Simulation summary

| Compound | Case | Theory | Remark | Stretched Si–Si distance of the dissociating bond in the transition state [Å] | Imaginary frequency of the transition state (magnitude, rigid slab) [cm^-1] | Transition-state net Bader charge of the adsorbate [e] | ZPE correction to Ea,fwd [eV] |
|---|---|---|---|---|---|---|---|
| the reaction Si2Cl6* → 2 SiCl3* on Co/Si-terminated CoSi(100) precovered with 0.6 iPr-dad per nm² | 1.56 nm² cell, iPr-dad: 1,4-diisopropyl-1,4-diazabutadiene | rev-vdW-DF2 | the saddle is mainly another motion than the bond's breaking; further bonds break past the saddle | 2.56 | 67 | -0.94 | -0.04 |